Compound	Symmetry	Case	Method	Remark	Result
hafnon (hafnium silicate)	-	P_Si-B_Si, charge -1, spin 1/2, about C1 symmetry, nucleus: P with 4 O at 1.60 to 1.68 Å, part of the defect and with the most spin	HSE06 hybrid DFT	this charge is never the stable one; the isotropic part lacks core polarization	³¹P principal hyperfine coupling constant (smallest in magnitude) 2792 MHz; median-magnitude eigenvalue of A(³¹P) 2833 MHz; ³¹P A-tensor principal component of greatest magnitude 3205 MHz
zinc-blende cadmium telluride	F-43m	Os_Cd, spin state with total moment 0 μB for defect charge +2 and 1 μB for defect charge +1	r2SCAN meta-GGA	from an extrapolated curve; such barriers missed their lab check, and real ones can be far lower	electron capture barrier Eb (classical, CCD, initial charge state q = +2) 0.48 eV
gas-phase abstraction Ru(acac)2(CO)2 + OH → Ru(CH3C(O)CHC(CH2)O)(acac)(CO)2 + H2O	-	acac: acetylacetonate	transition-state theory with Eckart tunneling on ωB97M-V//ωB97X-D3(BJ)	not checked against measurements; overstated, as the saddle lies below the reactants	log10 per-collision reaction probability (HPL, 100 °C) -3.5; log10 per-collision reaction probability (HPL, 200 °C) -3.7; log10 per-collision reaction probability (HPL, 300 °C) -3.8; log10 per-collision reaction probability (HPL, 400 °C) -3.8
clean Cu(111) surface	-	surface Cu atom (bonded to 9 Cu, and to N of the adsorbate; level with the adsorbate-free surface's top heavy atom) beside intact adsorbed Co(CO)3(NO), 1.14 nm⁻² coverage	r2SCAN+rVV10	-	shortest Cu–Cu bond 2.49 Å; d_max(Cu–Cu) 2.64 Å; length of the Cu-N bond to the adsorbed species 1.96 Å
In2O3 (amorphous)	-	In atom (bonded to 5 O at 2.08 to 2.21 Å), quenched structure 6, no defects	r2SCAN meta-GGA	such values missed their lab check, which had only other elements; a learned potential made the glass; the sign means little, as η is near 1	C_Q(¹¹⁵In) 106 MHz; quadrupole asymmetry parameter η 0.97
Si grain-boundary diffusion in fcc Rh along the Σ5 (210)[001] symmetric tilt boundary	-	-	RPBE	the same calculation in r2SCAN missed its lab check	Si–V pair migration energy along [001] (Rh sites) 1.07 eV; Si–V pair migration energy along [1-20] (Rh sites) 1.53 eV; Si interstitial(cy) migration barrier along [001] 1.33 eV; Si interstitial(cy) migration barrier along [1-20] 2.01 eV
bare Ru(0001) surface	-	ordered monolayer of the thiol C18H38S (R-SH → RS* + ½ H2, R = octadecyl), molecular coverage 3.97 nm⁻², 1 per periodic cell	rev-vdW-DF2	this kind of calculation missed its lab check	adlayer thickness from the outermost atom of the uncoated surface to that of the adsorbates, disregarding hydrogen 17.8 Å
Al(CH3)2 adsorbed on Al-terminated RuAl(100) precovered with 1.9 tmm per nm²	-	1.07 nm² cell, tmm: trimethylenemethane	RPBE//rev-vdW-DF2	the same calculation in rev-vdW-DF2 missed its lab check on clean surfaces	formation energy relative to Al(s), CH4(g) and H2(g) 1.74 eV; change in adsorption energy relative to the clean surface (positive = weaker binding) 0.29 eV
wurtzite gallium nitride	-	Cd_Ga-Ca_Ga, charge -1, spin 1/2, about Cs symmetry, nucleus: Ga with 4 N at 1.90 to 1.96 Å, 3.55 Å from the atom with the most spin, mean of 2 alike	HSE06 hybrid DFT	the isotropic part lacks core polarization	A_iso(⁶⁹Ga) -8.95 MHz; axial hyperfine coupling constant b of ⁶⁹Ga (with A∥ = a + 2b) 0.36 MHz
HfN (hafnium nitride)	Fm-3m	Sc_Hf, Δμi ≤ 0 and vacancy E_f ≥ 0 as the only bounds on the rich limits, no limits from other compounds	optB86b-vdW on r2SCAN geometries	not checked against measurements	heat of solution of bulk scandium at the Hf-rich limit -1.26 eV; heat of solution of bulk scandium at the N-rich limit -2.92 eV
neutral hydrolysis in water of the Ge–O bond in the Ge silicate cluster model GeF3–OSi(OH)3	-	associative reaction in pure water with 3 more waters included explicitly	LC-ωPBE-D3(BJ)/SMD//B3LYP-D4	this method missed its lab check; the change with temperature is unreliable	log10 k (Eyring, per bond, k in s⁻¹, 80 °C, pure water) 5.5; log10 k (Eyring, per bond, k in s⁻¹, 160 °C, pure water) 6.7
Cl-terminated Si0.5Ge0.5(100)-(2×1) (one Cl per dimer atom)	-	one impact of a neutral 25 eV Xe atom, incidence normal to the surface, impact site 0.1 Å from the uppermost Si atom, passing 0.64 Å from Cl sitting 1.9 Å above the top and 0.10 Å from Si sitting at the top, target at 0 K, depths relative to the host's topmost atom, positive down	r2SCAN molecular dynamics	one trajectory, not a mean	ΔE_pot at 1.3 fs -0.02 eV; ΔE_pot at 11.6 fs 0.03 eV; ΔE_pot at 22.3 fs 0.58 eV; ΔE_pot at 33.4 fs 3.45 eV; ΔE_pot at 43.3 fs 6.74 eV; ΔE_pot at 46.2 fs 6.72 eV